Crystal, Case, Theory, Remark, Si–C distance for the scissile bond (attacked to departing atom) [Å], Si–S distance (attacked atom to the molecule's S) [Å], Separation between the incoming molecule's S and the transferred H [Å], Internuclear distance r from the migrating H to the leaving-group C [Å]
"hydrogenated amorphous silicon carbonitride (a-SiCN:H, 39 at.% H, Si₃₆N₂₂C₂₈H₅₄ cell)", "reaction Si-CH3 + H2S → Si-SH + CH4 of one molecule with one Si-CH3 bond, pre-reactive complex, one typical scissile bond (1.86 Å), attack at Si bearing 2 N and 2 C, leaving-group C attached to 3 H and 1 Si at 110°, 111° and 112° to the scissile bond", r2SCAN+rVV10, the glass is a bond-switching model, 1.85, 4.73, 1.35, 6.34